DFT results

rock-salt InN in Fm-3m, cubic, neutral interstitial Co, 32-atom cell, from the pure elements by SevenNet-l3i5 (machine-learned potential) => formation enthalpy 2.66 eV
Sc2PdAg in Fm-3m, cubic, neutral vacant Pd site, 32-atom cell, from the pure elements by MS-B86bl (remark: doubtful: it includes the strain energy of another functional's geometry) => formation enthalpy 2.55 eV
MgZn7Se2Te6 in P1, triclinic, neutral native Te interstitial, 32-atom cell, from the pure elements by r2SCAN+rVV10 => formation enthalpy 2.25 eV
MgCdIn4O8 in C2/m, monoclinic, neutral native O interstitial, 28-atom cell, from the pure elements by MS2 (remark: doubtful: it includes the strain energy of another functional's geometry) => formation enthalpy 1.23 eV
Hf3Pt2S3Se7 in P3m1, trigonal, neutral vacant Pt site (next to 6 S), 45-atom cell, from the pure elements by vdW-DF3-opt2 (remark: doubtful: it includes the strain energy of another functional's geometry) => formation enthalpy 4.18 eV
LaFe in P63/mmc, neutral Fe vacancy (site 1 of 2), 32-atom cell, Fe-rich by r2SCAN (remark: doubtful: it includes the strain energy of another functional's geometry) => formation enthalpy 0.26 eV
Sc3AsS2 in Immm, orthorhombic, neutral native S interstitial, 30-atom cell, from the pure elements by r2SCAN+rVV10 => formation enthalpy 2.49 eV
HfZrCTe in P-3m1, trigonal, neutral Hf-on-Zr antisite defect, 32-atom cell, from the pure elements by optB88-vdW (remark: doubtful: it includes the strain energy of another functional's geometry) => formation enthalpy 0.12 eV
Hf4Zr2CN5 in C2/m, monoclinic, neutral C-on-N antisite defect (site 3 of 3), 36-atom cell, from the pure elements by SevenNet-0 (machine-learned potential) => formation enthalpy 1.37 eV
KAs4O6Br in P6/mmm, hexagonal, neutral vacant As site, 36-atom cell, from the pure elements by PET-OMat-S+D3(BJ) (machine-learned potential) => formation enthalpy 6.06 eV
InSb3SeTe5 in R3m, rhombohedral, neutral vacant Te site (site 4 of 5), 40-atom cell, from the pure elements by rev-vdW-DF2 (remark: doubtful: it includes the strain energy of another functional's geometry) => formation enthalpy 1.24 eV
Cu2SnS2Se in Cm, neutral Sn-on-Se antisite, 36-atom cell, from the pure elements by SOGGA => formation enthalpy 0.81 eV
CaMg14Zr in P-6m2, hexagonal, neutral vacant Mg site (next to 1 Ca, 10 Mg and 1 Zr), 32-atom cell, from the pure elements by r2SCAN (remark: doubtful) => formation enthalpy 0.62 eV
WZn6 in Fm-3m, neutral Zn-on-W antisite, 28-atom cell, Zn-rich by r2SCAN+D3(BJ)-ATM => formation enthalpy 1.46 eV
LaNiGe in P63/mmc, neutral Ni vacancy, 24-atom cell, from the pure elements by LDA => formation enthalpy 1.07 eV
CaLa2SbN in P4/mmm, tetragonal, neutral vacant N site, 40-atom cell, from the pure elements by r2SCAN => formation enthalpy 3.90 eV
IrNiGe2Si2 in R-3m, rhombohedral, neutral vacant Ni site, 24-atom cell, from the pure elements by HSE06 (remark: doubtful: it includes the strain energy of another functional's geometry) => formation enthalpy 1.92 eV
Y2AuCuSi2 in P-6m2, hexagonal, neutral vacant Au site, 24-atom cell, from the pure elements by r2SCAN+SOC => formation enthalpy 2.03 eV
SnGe2Si7 in Imm2, orthorhombic, neutral vacant Ge site (next to 2 Si and 2 Sn), 50-atom cell, from the pure elements by PBEsol => formation enthalpy 1.56 eV
Ta2Nb2As5P3 in Cm, monoclinic, neutral vacant P site (next to 3 As, 3 Nb and 2 Ta), 36-atom cell, from the pure elements by HSE06 (remark: doubtful: it includes the strain energy of another functional's geometry) => formation enthalpy 2.98 eV
Ga3NP2 in Imm2, neutral Ga-on-P antisite, 30-atom cell, from the pure elements by HSE06 (remark: doubtful: it includes the strain energy of another functional's geometry) => formation enthalpy 2.77 eV
Sc8C3N in R-3m, neutral N vacancy, 48-atom cell, from the pure elements by r2SCAN => formation enthalpy 4.60 eV
ScPd9Ag2 in P4/mmm, neutral Ag-on-Pd antisite (site 1 of 4), 24-atom cell, from the pure elements by PBEsol => formation enthalpy 0.51 eV
H-type La2Si2O7, neutral vacant La site (site 1 of 4), 44-atom cell, from the pure elements by r2SCAN => formation enthalpy 15.89 eV
NbWSi2C4 in P3m1, trigonal, neutral vacant W site, 32-atom cell, from the pure elements by TM (remark: doubtful: it includes the strain energy of another functional's geometry) => formation enthalpy 2.34 eV
Cd2Hg3Zn2Te7 in Cm, monoclinic, neutral vacant Te site (site 3 of 7), 42-atom cell, from the pure elements by vdW-DF3-opt1 (remark: doubtful: it includes the strain energy of another functional's geometry) => formation enthalpy 1.80 eV
NaHgSe in C2/m, monoclinic, neutral interstitial Xe, 24-atom cell, from the pure elements by TM (remark: doubtful: it includes the strain energy of another functional's geometry) => formation enthalpy 0.65 eV
Ti2CuAl3 in R-3m, rhombohedral, neutral vacant Cu site, 48-atom cell, from the pure elements by BEEF-vdW (remark: doubtful: it includes the strain energy of another functional's geometry) => formation enthalpy 1.68 eV
Hf3ZrSe7Te in P3m1, neutral Se vacancy (site 5 of 7), 36-atom cell, from the pure elements by HSE06+D3(BJ) (remark: doubtful: it includes the strain energy of another functional's geometry) => formation enthalpy 4.47 eV
RuPtNiAl3 in P4mm, neutral Pt vacancy, 24-atom cell, from the pure elements by SevenNet-l3i5 (machine-learned potential) => formation enthalpy 1.76 eV
CdZnSiO4 in Cm, neutral O vacancy (site 2 of 6), 28-atom cell, from the pure elements by HSE06 (remark: doubtful: it includes the strain energy of another functional's geometry) => formation enthalpy 4.74 eV
ScAu4Zn3 in P4/mmm, tetragonal, neutral Sc-on-Au antisite defect, 32-atom cell, from the pure elements by TM (remark: doubtful: it includes the strain energy of another functional's geometry) => formation enthalpy 0.05 eV